With DFT (r2SCAN), we obtain for Na2TeI6 (space group P-31m) a high-frequency dielectric constant ε∞ (r2SCAN) of 4.99.
With r2SCAN+rVV10, we obtain for GaSeBr (space group Pnma) a magnetic moment of 0.00 Bohr magnetons per atom.
With DFT (r2SCAN), we obtain for Cs2PtHg (space group Fm-3m) a volumetric mass density of 7.38 g/cm3, an energy above the convex hull of competing phases of 107 meV atom⁻¹ and a crystal binding energy relative to isolated atoms of 1.94 eV/atom.
With r2SCAN+U, we obtain for InVF6 (space group Imma) a magnetic moment of 0.00 Bohr magnetons per atom.
Calculations on MgTiMo2O6 (space group Imm2) with DFT (r2SCAN) yield a volumetric mass density of 5.30 g/cm3, an energy above the convex hull of competing phases of 280 meV atom⁻¹ and a crystal binding energy relative to isolated atoms of 5.76 eV/atom.
With DFT (r2SCAN), we obtain for Li4IrO4 (space group Cm) a cell volume per atom of 9.9 Å^3/atom.
Calculations on Y3Mg3CuSi2 (space group P-62m) with DFT (r2SCAN) yield a cell volume per atom of 21.2 Å^3/atom.
Calculations on FeNi2Pt (space group P4/mmm) (transition: Curie) with PBE linear response, mean field yield a mean-field Curie temperature from linear-response theory of 643 K.
With r2SCAN+rVV10, we obtain for MnCN2 (space group Pnma) a cell volume per atom of 12.8 Å^3/atom.
Calculations on Rb2GdCl5 (space group Cmcm) with r2SCAN+rVV10 yield a theoretical lowest direct bandgap of 3.88 eV.
With DFT (r2SCAN), we obtain for CaPbO3 (space group Pnma) a high-frequency dielectric constant ε∞ (r2SCAN) of 5.42.
Calculations on FeScAs2O8 (space group P2/m) with r2SCAN+U yield a ΔEf of -1.95 eV/atom.
Calculations on EuScNbB6 (space group P6mm) with DFT (r2SCAN) yield a cell volume per atom of 10.6 Å^3/atom.
With PBEsol, fully quasi-harmonic, we obtain for Ca2Pd4GeAs (space group Pmn21) an average linear CTE at room temperature from full quasi-harmonic PBEsol calculations of 15.5 10⁻⁶/K.
Calculations on V3Mn3BeGe2 (space group P-62m) with DFT (r2SCAN) yield a magnetic moment of 0.00 Bohr magnetons per atom.
With hybrid DFT (HSE06), we obtain for Na3AsF6 (space group C2/m) a theoretical VBM–CBM gap of 6.56 eV.